First-principles data

| Crystal | Space group | Case | Method | Remark | Smallest-magnitude principal value of the ⁷³Ge hyperfine tensor [MHz] | Intermediate-magnitude principal value of the ⁷³Ge hyperfine tensor [MHz] | Largest-magnitude principal value of the ⁷³Ge hyperfine tensor [MHz] |
|---|---|---|---|---|---|---|---|
| zinc-blende Si0.5Ge0.5 | #216 | Mn(Si) center, an ordered alloy, charge 0, spin 3/2, about C3v symmetry, nucleus: Ge with 3 Si at 2.37 to 2.40 Å and 1 Mn at 2.51 Å, 2.51 Å from the atom with the most spin, mean of 3 alike | HSE06 hybrid DFT | may be spin-contaminated; sensitive to the k-mesh; the isotropic part lacks core polarization | 11.0 | 11.3 | 23.7 |